According to MACE-MPA-0+D3(BJ) (machine-learned potential), C5SiN8 (No. 166) has a lowest optical phonon frequency at Γ (imaginary shown as negative) of -844.8 1/cm.

According to DFT-PBEsol, WMoN2 (P3m1) (-0.5% biaxial strain in the (10-10) plane) has a lattice parameter c of 11.35 Å, a crystallographic density Dx of 12.95 g/cc, a ⟨dNN⟩ of 2.141 Å, a minimum first-shell coordination distance d_min of W of 2.118 Å, a maximum distance from W to its first-shell neighbors of 2.224 Å and a (10-10) out-of-plane strain of 0.379 %.

Experiment gives InN (P63mc) a Debye temperature of 660 K (calorimetric, fit over narrow temperature range, heat capacity Debye fit). At the MACE-MPA-0 (machine-learned potential) level, zinc-blende InN shows a transverse sound velocity vt of the polycrystalline aggregate of 2.666 km s⁻¹ and a Debye temperature derived from elastic moduli of 351.0 K.

At the DFT-r2SCAN level, NaCa3VO6 (No. 167) shows a magnetic moment of 0.00 Bohr magnetons per atom.

At the PET-OMAD-S (machine-learned potential) level, a nanosheet of ordered WSe1.5S0.5 (in-plane εxx = εyy = -1%) shows a lowest optical phonon frequency at Γ (imaginary shown as negative) of 99.03 1/cm.

At the LAK level, rock-salt AlAs (No. 225) shows a density of states within about 0.2 eV of the Fermi energy of 0.353 states/eV per atom and a mean Fermi speed of 7.440 10⁵ m/s.

At the vdW-DF-cx level, AgAlSeS (I212121) (remark: without LO-TO splitting) shows a highest optical phonon frequency at Γ of 431 1/cm.

According to LAK, ordered YIn0.5Ga0.5O3 (No. 146) (12 GPa) has a V/N of 12.3 Å³/atom.

At the DFT-r2SCAN level, V3AsO7 (No. 160) shows a magnetic moment of 0.55 Bohr magnetons per atom.

According to DFT-PBE, TaP (No. 194) (5 GPa) has a lowest optical phonon frequency at Γ (imaginary shown as negative) of 148.3 1/cm.

At the MS2 level, TiTaWCo9 (No. 99) shows a density of states within about 0.4 eV of the Fermi energy of 0.617 states/eV per atom.

At the DFT-PBE level, V3Mo3C4 (No. 38) shows a V/N of 10.2 Å³/atom.

According to DFT-PBE, 6H-SiC (remark: doubtful: it includes the strain energy of another functional's geometry) has a ΔE (vs. R3m phase) of -0.82 meV atom⁻¹.

At the PET-OMat-S (machine-learned potential) level, Rb2Bi3 (No. 69) shows a V/N of 43.8 Å³/atom.

According to DFT (LDA), PbHgSSe (No. 25) has a density of states within about 0.2 eV of the Fermi energy of 0.192 states/eV per atom and a mean Fermi speed of 6.437 10⁵ m/s.

According to PBE+D3(BJ), ordered InSe0.5S0.5 (No. 156) (ordered P3m1 structure with 17% unlike-atom pairs) has a total energy with respect to the P-6m2 configuration with 33% unlike-atom pairs of -0.401 meV atom⁻¹.